With DFT (r2SCAN), we obtain for intermetallic W$_3$Mo (#225) a shear modulus of 149 GPa and an E-modulus of 386 GPa. With r2SCAN+rVV10, we obtain for intermetallic MgPtBi (#216) a shear modulus of 33 GPa and an E-modulus of 89 GPa. Calculations on TlBi (P21/m) with r2SCAN+rVV10 yield a shear modulus of 9 GPa and an E-modulus of 25 GPa. Calculations on W5Si9P (I4mm) with DFT (r2SCAN) yield a shear modulus of 186 GPa and an E-modulus of 440 GPa. With r2SCAN+rVV10, we obtain for CaY7Bi2Se6 (Fm-3m) a shear modulus of 42 GPa and an E-modulus of 106 GPa. With DFT (r2SCAN), we obtain for CdO2Sr (I41/amd, No. 141) a shear modulus of 55 GPa and an E-modulus of 142 GPa. With DFT (r2SCAN), we obtain for Al$_2$Mg$_3$Si$_6$O$_{18}$ (#66) a shear modulus of 56 GPa and an E-modulus of 149 GPa. Calculations on CsCl-type nickel beryllide with DFT (r2SCAN) yield a shear modulus of 70.9 GPa and an E-modulus of 190 GPa. As measured, it has a Young's modulus of 186 GPa (B2). Calculations on the lutetium copper oxide LuCuO$_2$ (#194) with DFT (r2SCAN) yield a shear modulus of 40 GPa and an E-modulus of 108 GPa. With DFT (r2SCAN), we obtain for the gallium aluminum tin oxide Ga$_2$Al$_2$SnO$_8$ (#12) a shear modulus of 85 GPa and an E-modulus of 218 GPa. With DFT (r2SCAN), we obtain for Zn5O4S (P63/mmc) a shear modulus of 49 GPa and an E-modulus of 132 GPa. With DFT (r2SCAN), we obtain for Sr2BiCdO6 (P21/c) a shear modulus of 27 GPa and an E-modulus of 75 GPa.